DFT results

Q: What does PET-OMAD-S (machine-learned potential) give for monoclinic Na2CdSnSe4 [C2/m] (-0.75% isotropic strain within the (010) plane)?
A: The energy relative to the unstrained cell is 0.633 meV/atom and the mean in-plane stress, positive in tension is -0.564 GPa.

Task: estimate the r2SCAN+D3(BJ) result for orthorhombic Ag5PS4I2 [Amm2] (-1% isotropic strain within the (001) plane).
Answer: energy relative to the unstrained cell 0.700 meV/atom and mean in-plane stress, positive in tension -0.468 GPa

Q: What does rigid-ion Morse (force field) give for antiferrodistortive strontium titanium oxide (-2% isotropic strain within the (001) plane) (remark: doubtful)?
A: The lowest optical phonon at the zone centre (negative if imaginary) is 173.3 cm⁻¹.

Task: estimate the DFT (PBEsol) result for LiCo6B4 [P-6m2].
Answer: net magnetic moment 0.00 μB/atom